Formula & Symmetry & Case & Theory & Result \\
\hline
Rb2KAt3 (11-20) & P-3m1 & t_film = 5.2 Å & PET-MAD-S 1.6 (machine-learned potential) & surface energy 0.16 J/m2 \\
Ba2Au3Zn4Al & P-4m2 & - & optB88-vdW & density of states within about 0.4 eV of the Fermi level 0.494 states/eV per atom \\